{"formula": "Cu₈Ga", "sg": "I4/mmm", "case": "constrained to the Pd₈Ga lattice", "xc": "GGA-PBEsol", "remark": "without LO-TO splitting", "ω_max(Γ) [cm⁻¹]": 126}
{"formula": "V₃B₂", "sg": "P4/mbm", "xc": "DFT-LDA", "DOS within ~0.2 eV of EF [states/eV per atom]": 0.361}
{"formula": "KAlS2", "sg": "R-3m", "xc": "GGA-PBEsol", "polarization-averaged long-wavelength refractive index": 2.264, "signed birefringence (nε − nω)": -0.205}
{"formula": "CsIrTe₂", "sg": "R-3m", "case": "uniaxially strained by +0.75% along [0001]", "xc": "r²SCAN", "a-axis lattice constant [Å]": 4.154, "unit-cell parameter c [Å]": 25.01, "ρ [g/cm³]": 7.734, "mean nearest-neighbour distance [Å]": 2.975, "min. Ir–1NN distance [Å]": 2.712, "maximum first-shell bond length around iridium [Å]": 2.712}